First-principles data

Within LDA, substitutional Zn on the Al site (6-fold site) in a sheet of aluminum sulfide (1 in 8) is found to have a net spin moment of the cell of 1 μB and a largest spin moment on one atom of 0.159 μB.
Within vdW-DF-cx, substitutional Ge on the Ga site in gallium niobate (space group #82) (1 in 4) is found to have a net spin moment of the cell of 1 μB and a largest spin moment on one atom of 0.316 μB.
Substitutional Sb on the Ge site (next to 6 Se) in SnGeSSe$_{3}$ (space group #156) (1 in 6) was studied in BEEF-vdW (remark: doubtful), where its net spin moment of the cell equals 0.194 μB and its largest spin moment on one atom equals 0.020 μB.
Within HSE06, a neutral Rb-site vacancy in rubidium iron telluride (RbFe$_{2}$Te$_{3}$) (space group #63) (24-atom cell) is found to have a net spin moment of the cell of 0.000 μB and a largest spin moment on one atom of 3.283 μB.
Within r2SCAN, a neutral Cr-site vacancy (next to 10 Al and 4 Cr) in intermetallic CrAl (space group #62) (32-atom cell) (remark: doubtful: the moment doesn't fit the electron count, so bands are partly filled on this k-mesh) is found to have a net spin moment of the cell of 2.576 μB and a largest spin moment on one atom of 2.762 μB.
Within r2SCAN, substitutional Ta on the W site in magnesium tungsten nitride (Mg$_{3}$WN$_{4}$) (space group #31) (1 in 4) is found to have a net spin moment of the cell of 1 μB and a largest spin moment on one atom of 0.200 μB.
A neutral Al-site vacancy (site 1 of 3) in scandium aluminum nitride (Sc$_{4}$Al$_{3}$N$_{7}$) (space group #8) (42-atom cell) was studied in PBEsol (remark: doubtful), where its net spin moment of the cell equals 0.946 μB.
Within PBEsol, substitutional Co on the vanadium site in Nb$_{4}$VC$_{2}$N$_{3}$ (space group #156) (1 in 4) (remark: doubtful) is found to have a net spin moment of the cell of 0.734 μB.
Within Hartree-Fock, substitutional Co on the Ga site (4-fold site) in calcium gallium oxide (Ca$_{2}$Ga$_{2}$O$_{5}$) (space group #46) (12.5% Co) is found to have a net spin moment of the cell of 4 μB and a largest spin moment on one atom of 3.544 μB.
Within PBEsol, substitutional Sb on the S site (next to 2 Ac, 1 La and 3 Rb) in rubidium actinium lanthanum sulfide (Rb$_{2}$AcLaS$_{4}$) (space group #10) (1 in 16) is found to have a net spin moment of the cell of 1 μB and a largest spin moment on one atom of 0.491 μB.
Substitutional Hg on the In site in Mg$_{2}$InPN$_{4}$ (space group #31) (1 in 8) was studied in r2SCAN, where its net spin moment of the cell equals 1 μB and its largest spin moment on one atom equals 0.346 μB.
A neutral Cu interstitial in Zn$_{3}$Se$_{2}$Te (space group #156) (24-atom cell) was studied in LDA (remark: doubtful), where its net spin moment of the cell equals 0.000 μB and its largest spin moment on one atom equals 0.000 μB.
A neutral F interstitial in SrRuIrO6 (space group P312) (27-atom cell) was studied in r2SCAN (remark: doubtful), where its net spin moment of the cell equals 2.021 μB and its largest spin moment on one atom equals 1.351 μB.
Cr substituting for Zn in ZnTa2O6 (space group P42/mnm) (1 in 4) was studied in PBEsol, where its net spin moment of the cell equals 3.913 μB and its largest spin moment on one atom equals 2.806 μB.
Substitutional Ta on the Ge site in cristobalite-like germanium diselenide (space group #122) (1 in 10) was studied in r2SCAN, where its net spin moment of the cell equals 0.999 μB and its largest spin moment on one atom equals 0.496 μB.
A neutral N interstitial in strontium vanadium nitride (Sr$_{3}$VN$_{3}$) (space group #63) (28-atom cell) was studied in r2SCAN, where its net spin moment of the cell equals 1 μB.
Within r2SCAN, Fe substituting for Si in tetragonal SiS2 (space group I-42d) (1 in 8) is found to have a net spin moment of the cell of 4 μB and a largest spin moment on one atom of 3.182 μB.
Substitutional Pb on the Na site in cesium rubidium sodium selenide (CsRbNa$_{2}$Se$_{2}$) (space group #99) (1 in 8) was studied in PBEsol, where its net spin moment of the cell equals 1 μB and its largest spin moment on one atom equals 0.229 μB.
Within LDA+U, a neutral V vacancy in a sheet of MgV2O2F8 (26-atom cell) is found to have a net spin moment of the cell of 1 μB and a largest spin moment on one atom of 0.309 μB.
Within r2SCAN, Cd substituting for Al in CsAlSe2 (space group Ama2) (1 in 8) is found to have a net spin moment of the cell of 0.997 μB and a largest spin moment on one atom of 0.083 μB.
Within vdW-DF2, substitutional In on the Sn site (site 2 of 2) in strontium calcium tin oxide (SrCa$_{3}$Sn$_{4}$O$_{12}$) (space group #6) (1 in 8) is found to have a net spin moment of the cell of 0.940 μB and a largest spin moment on one atom of 0.119 μB.
Substitutional As on the Se site (site 3 of 3) in magnesium cadmium selenide (Mg$_{2}$CdSe$_{3}$) (space group #9) (16.7% As) was studied in r2SCAN (remark: doubtful: the moment doesn't fit the electron count, so bands are partly filled on this k-mesh), where its net spin moment of the cell equals 0.527 μB and its largest spin moment on one atom equals 0.214 μB.
Substitutional F on the O site (site 1 of 7) in Al$_{2}$Ti$_{2}$GeO$_{9}$ (space group #12) (1 in 18) was studied in mBJ, where its net spin moment of the cell equals 1 μB and its largest spin moment on one atom equals 0.501 μB.
Within r2SCAN+rVV10, substitutional Ge on the Ga site in titanium gallium fluoride (TiGa$_{2}$F$_{8}$) (space group #12) (1 in 6) is found to have a net spin moment of the cell of 1 μB and a largest spin moment on one atom of 0.551 μB.